beta-Ga2O3 [C2/m], S on O's site next to Zn on Ga's site, charge 0, spin 1/2, on the Ga site with 4 O at a mean 1.84 Å and the O site with 3 Ga at a mean 1.91 Å, about Cs symmetry
functional: HSE06
remark: this charge is never the stable one
net spin on all the Ga atoms: 0.00 electrons
net spin on all the O atoms: 0.25 electrons
net spin on all the S atoms: 0.73 electrons
net spin on all the Zn atoms: 0.02 electrons

non-crystalline Ga-Zn oxide of metal composition Ga:Zn = 1:2, Zn atom (bonded to 4 O; 3.32 Å from the defect) at an O vacancy (charge +2; the missing O was bonded to 1 Ga and 3 Zn; nearest metals Ga at 2.1 Å, Zn at 2.4 Å, Zn at 2.4 Å, Zn at 2.6 Å and Zn at 3.3 Å)
functional: r2SCAN
remark: not checked against measurements; a learned potential made the glass; includes a lasting rearrangement of the glass; without the cell's charged background, about 0.2 eV higher per unit of positive charge; with the core hole its sign may differ
initial-state Zn 1s binding-energy shift (relative to its element's mean in the defect-free film): -0.14 eV
initial-state Zn 1s binding-energy shift (relative to the same atom without the defect): 0.05 eV

amorphous In-Ga-Zn oxide (In:Ga:Zn = 4:1:1), O atom (bonded to 4 In at 2.15 to 2.18 Å), defect-free, quenched sample 6
functional: LAK on r²SCAN geometries
remark: such values missed their lab check; a learned potential made the glass
quadrupole coupling C_Q of ¹⁷O: 2.23 MHz

hafnium disilicide (HfSi2) [#63], brittle cleavage parallel to the (110) crystallographic plane, C49 phase, c < a < b setting
functional: r2SCAN
remark: this method missed its lab check; r2SCAN probably overstates the clean faces' magnetism; may depend on the slab's thickness; the slab may have begun to change phase, so it may depend on the thickness; leaves out plastic flow and lattice trapping
Griffith mode-I fracture toughness (lowest over the crack front's directions): 0.94 MPa m^0.5
Griffith mode-I fracture toughness (highest over the crack front's directions): 0.99 MPa m^0.5